1. AgCu3Al3 intermetallic in I4mm: MACE-MPA-0 (machine-learned potential) (remark: without LO-TO splitting) highest Γ-point phonon frequency 310 cm⁻¹
2. Sr2Ga2Bi in Cmmm, +3% biaxial strain in the (001) plane, other dimensions held: HSEsol+SOC mean density of states in a window of roughly ±0.2 eV centred on EF 0.449 states/eV per atom, energy difference ΔE with respect to the unstrained lattice 15.45 meV atom⁻¹, average in-plane stress (σxx + σyy)/2 (tensile > 0) 2.623 GPa